DFT results

Sr2CaRuO6 [Fm-3m] / GGA-PBEsol (remark: not the ground state) / formation energy: -2.2 eV/atom
ordered Mg0.4Cd0.2Hg0.4Te [C222] / r²SCAN / formation energy: -0.6 eV/atom
ScPb2BiO6 [P21/c] / DFT-LDA (remark: doubtful: it includes the strain energy of another functional's geometry) / formation energy: -1.8 eV/atom
Sc8C4Sb2AsP [Imm2] / PET-OMat-S (machine-learned potential) / formation energy: -0.8 eV/atom
Zr4RuRh3 [Amm2] / PET-OMAD-S (machine-learned potential) / formation energy: -0.8 eV/atom
Pt2AsN3 [P21] / r²SCAN (remark: doubtful: it includes the strain energy of another functional's geometry) / formation energy: 0.4 eV/atom
Ba3Rh3Cu2IrSn6 [F222] / PET-MAD-S 1.6 (machine-learned potential) / formation energy: -0.5 eV/atom
GaAl2As3 [Pmn21] / DFT-LDA (remark: doubtful: it includes the strain energy of another functional's geometry) / formation energy: -0.4 eV/atom
TaSSe [R3m], free-standing 2D crystal, 1L / r2SCAN+D3(BJ) / formation energy: -1.0 eV/atom
LaAu2ZnGa2 [P-3m1] / r²SCAN / formation energy: -0.6 eV/atom
ScTaO4 [P21] / r²SCAN / formation energy: -3.5 eV/atom
CdSiPAs [Cc] / r2SCAN+D3(BJ) (remark: doubtful: it includes the strain energy of another functional's geometry) / formation energy: -0.2 eV/atom